DFT (r2SCAN) run on CdZr4(PO4)6 in R-3 finished: avg. Bader charge (Cd) = 1.46 e, avg. Bader charge (Zr) = 2.82 e, avg. Bader charge (P) = 3.91 e, avg. Bader charge (O) = -1.51 e
DFT (r2SCAN) run on Np2Mo3Si4 in P21/c finished: volume per atom = 17.0 Å3/atom
DFT (r2SCAN) run on Na2Ca3Si6O16 in P-1, no. 2 finished: electron band mass = 0.54 m0
r²SCAN+rVV10 run on Pd2Br5Cl in Amm2, no. 38 finished: magnetic moment per atom = 0.25 μ_B/atom
r²SCAN+rVV10 run on GaAsS4 in P2_1/c, no. 14 finished: absolute value of the nuclear quadrupole coupling constant of arsenic = 7.08 MHz, highest-frequency As NQR line = 3.68 MHz
DFT (r2SCAN) run on Sr-Rh-Sn compound Sr2Rh2Sn3 in C2/m, no. 12 finished: C_abs/V of a small sphere in water (400–700 nm) = 18 μm²/μm³, C_abs/V of a small sphere in water (700–1350 nm) = 8.2 μm²/μm³
DFT (r2SCAN) run on praseodymium cobalt boride (Pr5Co2B6) in R-3m, no. 166 finished: ρλ along the worst axis = 119 ×10⁻¹⁶ Ω m²
r²SCAN+U run on potassium magnesium cobalt fluoride (K3Mg2CoF9) in P-3m1, no. 164 finished: ⟨V_Bader⟩(K) = 17.2 Å^3, ⟨V_Bader⟩(Mg) = 4.4 Å^3, ⟨V_Bader⟩(Co) = 8.9 Å^3, ⟨V_Bader⟩(F) = 13.8 Å^3
DFT (r2SCAN) run on Ti5SiSb3 in P63/mcm finished: bulk elastic modulus = 125 GPa
DFT (r2SCAN) run on Zr-Ni-Zn-Al compound ZrNiZnAl in F-43m, no. 216 finished: ε″ (interband, 0.5 eV) = 0.18, ε″ (interband, 0.75 eV) = 1.4, ε″ (interband, 1 eV) = 9.8, ε″ (interband, 1.25 eV) = 24, ε″ (interband, 1.5 eV) = 28, ε″ (interband, 2 eV) = 15
r²SCAN+rVV10 run on RbLi2SeCl in I4mm, no. 107 finished: volume per atom = 23.5 Å3/atom
DFT (r2SCAN) run on Sr-Pd-Ga compound SrPdGa6 in P4/mmm, no. 123 finished: real part of the relative permittivity at 633 nm = -4.2, imaginary part of the dielectric function at 633 nm = 20